formula & space group & theory & theoretical band gap [eV] \\
\hline
Sr2Ni2GaGe & P4mm & DFT (r2SCAN) & 0.00 \\